Computed values

Calculations on Ti$_2$AlC MAX phase (P6$_3$/mmc) with DFT-PBEsol yield a DOS within ~0.2 eV of E$_F$ of 0.333 states/eV per atom.

Calculations on RuNiAl2 (Fm-3m) with LDA (VWN) yield a DOS within ~0.2 eV of E$_F$ of 0.406 states/eV per atom and an average Fermi velocity of 4.501 10⁵ m/s.

Calculations on GaCuOS (R$\bar{3}$m) with optB88-vdW yield a DOS within ~0.2 eV of E$_F$ of 0.151 states/eV per atom.

Calculations on V6N2O (P-31m) with BLYP yield a DOS within ~0.2 eV of E$_F$ of 0.748 states/eV per atom.

With DFT-PBEsol, we obtain for TiNiCu (Cmcm) a DOS within ~0.2 eV of E$_F$ of 0.928 states/eV per atom, a Hill-averaged shear modulus G$_H$ of 51.08 GPa, a polycrystalline Young's modulus (Hill) of 138.9 GPa, a Poisson's ratio (Voigt–Reuss–Hill average) of 0.359, a longitudinal sound velocity v$_l$ (polycrystalline) of 5.532 km/s and a polycrystalline shear wave velocity of 2.592 km/s.

With DFT (LDA), we obtain for LaRu$_2$SiAs (I4mm) a DOS within ~0.2 eV of E$_F$ of 0.457 states/eV per atom.

Calculations on CaCo$_2$SiSb (I4mm) with DFT (LDA) yield a DOS within ~0.2 eV of E$_F$ of 0.645 states/eV per atom.

Calculations on TaWV2C4 (P3m1) with AM05 yield a DOS within ~0.2 eV of E$_F$ of 0.822 states/eV per atom.

With DFT-PBEsol, we obtain for Zr$_6$PtCu (Pm$\bar{3}$) a DOS within ~0.2 eV of E$_F$ of 1.264 states/eV per atom.

Calculations on LaAuGa$_6$ (P4/mmm) (at 20 GPa) with DFT-r2SCAN yield a DOS within ~0.2 eV of E$_F$ of 0.236 states/eV per atom.

Calculations on Ta2Zr2VN5 (P-6m2) with WC yield a DOS within ~0.2 eV of E$_F$ of 0.413 states/eV per atom.

With DFT-r2SCAN, we obtain for LaCuAl$_2$Ga (I4mm) (-1.5% biaxial strain in the (001) plane) a DOS within ~0.2 eV of E$_F$ of 0.267 states/eV per atom, an energy difference ΔE with respect to the unstrained lattice of 3.543 meV/atom and an average of the two in-plane principal stresses (tension taken as positive) of -2.018 GPa.

Calculations on CaScCu$_2$Ga$_2$ (P$\bar{3}$m1) with HISS yield a DOS within ~0.2 eV of E$_F$ of 0.296 states/eV per atom, a Hill-averaged shear modulus G$_H$ of 48.73 GPa, a polycrystalline Young's modulus (Hill) of 117.8 GPa, an elastic stiffness constant C$_{11}$ of 180.3 GPa, an elastic stiffness constant C$_{12}$ of 45.14 GPa and an elastic stiffness constant C$_{13}$ of 19.69 GPa.

With LAK, we obtain for Ag$_2$ZnIn (R3m) a DOS within ~0.2 eV of E$_F$ of 0.306 states/eV per atom and an average Fermi velocity of 11.23 10⁵ m/s.

Calculations on LaY$_2$ZrO (P4/mmm) with PBEsol+SOC yield a DOS within ~0.2 eV of E$_F$ of 1.065 states/eV per atom.

With DFT-PBEsol, we obtain for L12 HfPt$_3$ (-1.5% biaxial strain in the (001) plane) a DOS within ~0.2 eV of E$_F$ of 0.068 states/eV per atom, an energy difference ΔE with respect to the unstrained lattice of 9.409 meV/atom and an average of the two in-plane principal stresses (tension taken as positive) of -6.510 GPa.

Calculations on TiAgInSn (Pmmm) with WC yield a DOS within ~0.2 eV of E$_F$ of 0.523 states/eV per atom and an average Fermi velocity of 4.350 10⁵ m/s.

With DFT-HSE06, we obtain for RuRh3Al4 (P4/mmm) (on the lattice of RuCo3Al4) a DOS within ~0.2 eV of E$_F$ of 0.125 states/eV per atom.

With DFT-PBEsol, we obtain for NbNi$_2$ (Cmcm) (+0.8% biaxial strain in the (001) plane) a DOS within ~0.2 eV of E$_F$ of 0.829 states/eV per atom and an average of the two in-plane principal stresses (tension taken as positive) of 2.498 GPa.

Calculations on ScVN2 (R-3m) (on the lattice of ScTiN2) with DFT-PBEsol yield a DOS within ~0.2 eV of E$_F$ of 0.490 states/eV per atom, an average Fermi velocity of 3.263 10⁵ m/s, a directionally averaged bare plasma frequency of 3.975 eV, a basal-plane Drude plasma energy ħω_p of 4.329 eV, an intraband plasma frequency ω$_p$ (E ∥ c) of 3.149 eV and a directionally averaged resistivity–mean free path product of 11.71 10⁻¹⁶ Ω m².

Calculations on AgCo2Al3 (P4/mmm) with DFT (LDA) yield a DOS within ~0.2 eV of E$_F$ of 0.497 states/eV per atom.

Calculations on CaLi2In (Fm-3m) with r2SCAN-L yield a DOS within ~0.2 eV of E$_F$ of 0.643 states/eV per atom and an average Fermi velocity of 4.177 10⁵ m/s.

Calculations on δ-AuSn (P6$_3$/mmc) (-1.2% biaxial strain in the (0001) plane) with TASK yield a DOS within ~0.2 eV of E$_F$ of 0.295 states/eV per atom and an average Fermi velocity of 12.95 10⁵ m/s.

Calculations on CuNiGaAl (P4mm) (on the lattice of PdNiGaAl) with DFT-PBEsol yield a DOS within ~0.2 eV of E$_F$ of 0.253 states/eV per atom, an average Fermi velocity of 8.234 10⁵ m/s, a directionally averaged bare plasma frequency of 6.555 eV, a basal-plane Drude plasma energy ħω_p of 6.865 eV, an intraband plasma frequency ω$_p$ (E ∥ c) of 5.884 eV and a directionally averaged resistivity–mean free path product of 10.82 10⁻¹⁶ Ω m².